First-principles data

With PET-OMAD-S (machine-learned potential), we obtain for a (10-10)-oriented surface of SrPd2In in P63/mmc, no. 194 (4.0-Å-thick slab) a surface formation energy of 1.12 J m⁻².
With r2SCAN+SOC, we obtain for a (1 1 0)-oriented surface of SrPt2In3 in Cmcm, no. 63 (6.7-Å-thick slab) (remark: doubtful: it includes the strain energy of another functional's geometry) a surface formation energy of 0.72 J m⁻².
With r²SCAN, we obtain for a (1 0 0)-oriented surface of SrZnOTe in Cmc21, no. 36 (6.4-Å-thick slab) a surface formation energy of 0.47 J m⁻².
Calculations on the (010) surface of CsHgFCl2 in P21/m (6.7 Å film) with optB88-vdW (remark: doubtful: it includes the strain energy of another functional's geometry) yield a surface formation energy of 0.27 J m⁻².
Calculations on a (11-20)-oriented surface of KBiSTe in R3m, no. 160 (4.3-Å-thick slab) with r2SCAN+D3(BJ)+SOC (remark: doubtful: it includes the strain energy of another functional's geometry) yield a surface formation energy of 0.28 J m⁻².
With r2SCAN+D3(BJ), we obtain for a (1 0 0)-oriented surface of BeCd2SeTe2 in I-4m2, no. 119 (10.6-Å-thick slab) (remark: doubtful: it includes the strain energy of another functional's geometry) a surface formation energy of 0.44 J m⁻².
With HSE, we obtain for the (10-10) surface of Ti3Co2Cu3 in P-62m (5.6 Å film) (remark: doubtful: it includes the strain energy of another functional's geometry) a surface formation energy of 2.76 J m⁻².
With r²SCAN, we obtain for the (001) surface of HfB12 in Fm-3m (7.3 Å film) a surface formation energy of 4.01 J m⁻².
With vdW-DF-cx, we obtain for a (1 0 0)-oriented surface of rutile chromium dioxide in P42/mnm, no. 136 (11.0-Å-thick slab) a surface formation energy of 1.44 J m⁻².
Calculations on a (1 1 0)-oriented surface of WRu3Si2 in P4/mmm, no. 123 (8.1-Å-thick slab) with r²SCAN yield a surface formation energy of 2.39 J m⁻².
With GGA-PBEsol, we obtain for the (010) surface of AgMnO2 in C2/m (8.6 Å film) (remark: not the ground state) a surface formation energy of 1.01 J m⁻².
With PET-OMat-S (machine-learned potential), we obtain for a (1 0 0)-oriented surface of Y4Ru3Ni in I4/mmm, no. 139 (7.1-Å-thick slab) a surface formation energy of 1.41 J m⁻².